First-principles data

amorphous In-Ga-Zn oxide (In:Ga:Zn = 3:1:2), O vacancy (charge +1; the missing O was bonded to 3 In; nearest metals In at 2.0 Å, In at 2.0 Å, In at 2.2 Å, Ga at 3.5 Å and Zn at 3.7 Å) / r²SCAN (remark: not checked against measurements; a learned potential made the glass; this form is never the stable one in HSE06) / RMS field spread σB of the whole In, Ga and H EPR hyperfine pattern about its center of gravity 203.8 mT / residual In, Ga and H hyperfine-induced ESR width without the dominant nucleus (SD of the full spectrum about its centre) 93.3 mT / spin participation ratio (as a fraction of a cell of about 170 atoms) 0.082
isolated Ru adatom on Co(0001) covered with 0.25 ML of O / r2SCAN+rVV10 (remark: this method missed its lab check on metal adatoms; functionals disagree on its spin; the added element's arrangement is assumed) / E_ads (vs. isolated atom, negative = bound) -4.661 eV
amorphous In-Ga-Zn oxide (In:Ga:Zn = 1:3:2), Ga atom (with a share of the trapped electrons; neighbours O at 1.85, 1.87 and 1.90 Å; nearest metal In at 2.57 Å; 3.33 Å from the defect) at interstitial H (charge -1; as a hydroxyl; nearest metals Ga at 2.4 Å, Ga at 2.5 Å, Zn at 2.6 Å, Zn at 2.7 Å and In at 2.8 Å) / HSE06 ΔSCF on r2SCAN geometries (remark: not checked against measurements; a learned potential made the glass; metals trap two of the electrons, and in HSE06 such forms are almost never as stable as charge +1; without the cell's charged background, about 0.2 eV higher per unit of positive charge) / Ga 2p core-level shift (CLS) from the mean Ga binding energy in the pristine film -0.32 eV
gas-phase conversion of MoOF₄ to MoO(N(CH₃)₂)F₃ by SiH₃N(CH₃)₂ with SiH₃F as the byproduct / PBE0-D3(BJ)//ωB97X-D3(BJ) (ωB97X-V for some structures) (remark: not checked against measurements) / enthalpy of activation at 298 K (singlet pathway, from separated reactants) -17.3 kJ mol⁻¹
reaction Cu(hfac)2* → Cu(hfac)* + hfac* on Cu(111), hfac: hexafluoroacetylacetonate / r2SCAN+rVV10//rev-vdW-DF2 (remark: this method puts whole depositions too far uphill) / ΔrE for separately adsorbed species -0.01 eV
CH₃CH(CH)CH₃ adsorbed on the Al-terminated (110) surface of γ-TiAl / RPBE//rev-vdW-DF2 (remark: the same calculation in rev-vdW-DF2 missed its lab check) / E_f (vs. CH₄(g), H₂(g)) 3.83 eV
N on O's site in amorphous In-Ga oxide (In:Ga = 1:5), at an O site originally bonded to Ga at 1.80 Å, Ga at 1.85 Å, Ga at 1.95 Å / DD-PBE0 (remark: a learned potential made the glass; not checked against measurements, and a related check on crystals missed; one site in one model) / ΔE_rxn of O vacancy filling (½N₂ reference, charge 0 → -1, EF = EC, negative when favored) -0.25 eV / ΔE_rxn of O vacancy filling (½N₂ reference, charge +2 → -1, EF = EC, negative when favored) -3.20 eV
an isolated pair of neutral Al and W atoms, lowest electronic state found / scalar-relativistic r2SCAN / highest occupied orbital eigenvalue εH at 1.2 Å -4.18 eV / highest occupied orbital eigenvalue εH at 1.3 Å -4.32 eV / highest occupied orbital eigenvalue εH at 1.4 Å -4.48 eV / highest occupied orbital eigenvalue εH at 1.5 Å -4.19 eV / highest occupied orbital eigenvalue εH at 1.6 Å -3.92 eV / highest occupied orbital eigenvalue εH at 1.8 Å -4.61 eV
aqueous oxidation of the Si-Si bond of SiH2-SiH2 in the ring SiH2(SiH2)5 (a cluster model of amorphous silicon) by HO2⁻, multistep oxidation in 1 M etchant with 3 extra explicit solvent waters / r2SCAN-D4/SMD//B3LYP-D4 (remark: this method missed its lab check) / Gibbs free energy of association of the separated reactants into the reactant complex at 25 °C 27.1 kJ mol⁻¹ / Gibbs free energy of the first transition state (Si-O bond formation) relative to the separated reactants at 25 °C 34.0 kJ mol⁻¹ / ΔG(INT) vs. separated reactants (adduct, 25 °C) 14.0 kJ mol⁻¹ / G_rel of TS2 (Si–O formation + Si–Si scission + O–O scission + H transfer, 25 °C, zero at isolated reactants) 20.4 kJ mol⁻¹ / free energy of the product complex with respect to the isolated reactants at 25 °C -474.1 kJ mol⁻¹
O2 adsorbed on Rh(111) precovered with 1.9 (Cp) per nm², 1.57 nm² cell / rev-vdW-DF2 (remark: this method missed its lab check on clean surfaces) / adsorbate binding energy (negative = attractive) -1.93 eV
monolayer MoSe2 on a polar monolayer of α-In2Se3-type Ga2Se3, 2×2 on √3×√3 cells, rotated by 30°, the polar layer strained to fit, as the polar layer's dipole switches from away from MoSe2 to toward it / HSE06-D3(BJ) on r2SCAN+rVV10 geometries (remark: not checked against measurements) / energy change ΔE 1.43 meV/Å^2 / electrostatic potential step change, top minus bottom vacuum 2.522 V
HfZrO4 (P21), interstitial As, an ordered alloy, with the pure elements as reservoirs / r2SCAN with HSE06 band edges (remark: a lower state may be missing; not checked against measurements) / defect formation energy at mid-gap 6.48 eV / equilibrium charge state for a mid-gap Fermi level 3 e
W₅Si₃ (I4/mcm, #140), antisite mixing between the sublattices, long-range atomic order 0.76, ordered limit 1, random limit 0 / r2SCAN on PBEsol geometries / rough proportion of the projected density of states (PDOS) at the Fermi energy due to silicon 4 % / rough proportion of the projected density of states (PDOS) at the Fermi energy due to tungsten 96 %
H₂O on Si-terminated NbSi₂(10-12) / rev-vdW-DF2 / shortest O–Nb bond length between adsorbate and surface 2.44 Å / internal O-H bond length of the adsorbate 0.98 Å
Si on Ga's site with added H near the interface of amorphous HfO2 on amorphous InGa3Zn2O8, 3.0 Å into the amorphous InGa3Zn2O8 from interface 1 / HSE (remark: one site in one model; not checked against measurements) / passivation energy with respect to molecular H₂ for EF at midgap of amorphous InGa₃Zn₂O₈ (exothermic < 0) -2.06 eV
amorphous oxide with a metal composition of In:Ga:Zn = 10:1:1, In atom (bonded to 5 O; 3.61 Å from the defect) at an O vacancy (charge 0; the missing O was bonded to 3 In; nearest metals In at 1.3 Å, In at 1.9 Å, In at 2.5 Å, In at 3.6 Å and In at 3.6 Å) / HSE06 on r2SCAN geometries (remark: such values missed their lab check, which had only other elements; a learned potential made the glass; includes a lasting rearrangement of the glass) / C_Q(¹¹⁵In) -257 MHz